Compound; Case; Functional; Remark; Result
Al on Si's site near the interface of Si3N4 on the polar faces of Al0.25Ga0.75N; 0.8 Å into the amorphous Si3N4 from interface 2, the N face, (000-1), of Al0.25Ga0.75N against Si3N4, at a site bonded to 4 N; TASK; "one site in one model; one charge is only metastable; the glass itself may hold the carrier; the same calculation in HSE06 missed its lab check"; ε(0/-1) − E_VBM, Al₀.₂₅Ga₀.₇₅N 0.57 eV
interstitial O near the interface of SiO2 on the polar faces of Al0.25Ga0.75N; 0.5 Å into the amorphous SiO2 from interface 2, the N face, (000-1), of Al0.25Ga0.75N against SiO2, bonded to 1 Ga + 1 Si at charge +2, bonded to 1 Ga + 1 Si at charge -2; DFT (r2SCAN); "one site in one model; the defect moves or rebonds away from this site; the same calculation in HSE06 missed its lab check"; ε(+1/0) − E_VBM, Al₀.₂₅Ga₀.₇₅N 0.43 eV